First-principles data

crystal  space group  system  theory  result
monoclinic Zr₂Ta₂MoC₅  C2/m  neutral native carbon interstitial, 30-atom cell  r2SCAN  largest shift of a host atom 0.421 Å
trigonal BaZrNb₂O₈  P3̄m1  -  SevenNet-l3i5 (machine-learned potential)  volume 19.0 Å³/atom